DFT results

PET-MAD-S 1.6 (machine-learned potential) predicts that ThPo2Br2 (space group C2/m, no. 12) has a formation energy per atom of -1.4 eV/atom.

DFT (r2SCAN) gives Sc6TeSe (space group Amm2, no. 38) a formation energy per atom of -0.8 eV/atom.

DFT (PBEsol) gives a neutral germanium-on-platinum antisite (Ge_Pt) (site 2 of 5) in Mg3Pt12Ge (space group P4/mmm, no. 123) (32-atom supercell, elemental reference states) a defect formation enthalpy ΔHf of 0.5 eV.

BLYP predicts that a neutral N interstitial in Pd9Au2Ag (space group P4/mmm) (24-atom cell, from the pure elements) (remark: doubtful: it includes the strain energy of another functional's geometry) has a defect formation enthalpy ΔHf of 3.6 eV.

DFT (PBEsol) predicts that Y4Sb3 (space group I-43d) has a DOS near EF (about ±0.4 eV) of 0.869 states/eV per atom.

SevenNet-0 (machine-learned potential) gives the (100) surface of BaSr2Pd2 (space group Cmc21) (8.9 Å film) a γ_surf of 0.4 J m-2.

r²SCAN+SOC predicts that a neutral native rhodium interstitial (Rh_i) in Ba8RhPtAg2 (space group P2/m, no. 10) (24-atom supercell, elemental reference states) (remark: doubtful: it includes the strain energy of another functional's geometry) has a defect formation enthalpy ΔHf of 0.3 eV.

PET-MAD-S 1.6 (machine-learned potential) gives Zn3Al2Si3N8 (space group Pm, no. 6) a formation energy per atom of -0.8 eV/atom.

HSEsol gives the (001) surface of NiTa2O6 (space group P42/mnm) (9.0 Å film) a calculated band gap of 3.8 eV.

DFT (r2SCAN) gives tantalum on the titanium site (Ta_Ti) in TiW6 (space group R-3m, no. 166) (1/4 substitution) a DOS near EF (about ±0.4 eV) of 0.407 states/eV per atom.

DFT (PBEsol) predicts that sodium on the zirconium site (Na_Zr) in Ti4Zr2C5 (space group C2/m, no. 12) (1/6 substitution) has a DOS near EF (about ±0.4 eV) of 0.376 states/eV per atom.

DFT (r2SCAN) predicts that the (010) surface of TiRuO3 (space group P21/m) (11.0 Å film) has an electron affinity of 3.9 eV.